Computed values

[RPBE] Pd4GeSi (No. 187) (remark: doubtful: it includes the strain energy of another functional's geometry): formation energy = -0.4 eV/atom
[PET-MAD-S 1.6 (machine-learned potential)] AlInSbAs (No. 160): formation energy = -0.3 eV/atom
[PET-OMAD-S+D3(BJ) (machine-learned potential)] In2SeS (No. 187): formation energy = -0.5 eV/atom
[DFT (PBEsol)] strontium manganite (No. 140): formation energy = -2.4 eV/atom
[BLYP] Zn5MgO6 (No. 156) (remark: doubtful: it includes the strain energy of another functional's geometry): formation energy = -1.9 eV/atom
[r2SCAN+D4] sodium iodide (No. 141): formation energy = -1.5 eV/atom [lab value: NaI (Fm-3m): formation enthalpy -288 kJ/mol, or -1.49 eV/atom (298 K)]
[MACE-MPA-0 (machine-learned potential)] GeGaSbTe4, sheet: formation energy = -0.2 eV/atom
[PET-OMat-S (machine-learned potential)] AlIn4Sb5 (No. 8): formation energy = -0.1 eV/atom